perovskite cell of 8 BaTiO3 units with co-substitution of 2 Ba by Nd and 2 Ti by Al, single SQS, zero stress, space group Cm
functional: r²SCAN+rVV10
remark: not checked against measurements
mean bond length of Al: 1.965 Å
shortest bond of Al: 1.949 Å
effective coordination number of Al: 6
largest displacement of Al from its ideal site: 0.01 Å
largest displacement of O from its ideal site: 0.15 Å